PET-OMAD-S+D3(BJ) (machine-learned potential) gives AsPTe₃ (space group #12) a formation energy of 0.04 eV/atom.

DFT-PBE gives MnFeNi₂ (space group #123) a formation energy of -0.02 eV/atom.

DFT (LDA) gives MoReTe₄ (space group #187) (remark: doubtful: it includes the strain energy of another functional's geometry) a formation energy of -0.04 eV/atom.

PBE+D3 gives Mg₄Bi₂BrCl (space group #10) (remark: doubtful: it includes the strain energy of another functional's geometry) a formation energy of -0.71 eV/atom.